Calculated properties

Formula & Functional & Remark & Activation energy for adatom hopping on the upper terrace [eV] & Activation energy for hopping down over the step edge, starting at the upper edge [eV] & ES barrier for descent by hopping, E$_{saddle}$(step) − E$_{saddle}$(terrace) [eV] & Activation energy for step descent via the exchange mechanism, starting at the upper edge [eV] & Additional step-edge barrier for exchange descent, taken as descent saddle energy minus terrace saddle energy [eV] \\
\hline
Ti/Ru(0001) (single adatom, B step, triangular microfacet) & r2SCAN+rVV10 & this method missed its lab check on barriers; the program warned about an electronic state; the slab's magnetism may be an artefact & 0.386 & 0.858 & 0.711 & 0.596 & 0.450 \\